DFT results

r2SCAN gives the point defect Ar$_\text{i}$ in Si (charge-neutral) a direction-independent on-site spring constant k of argon of 10.2 eV/Å².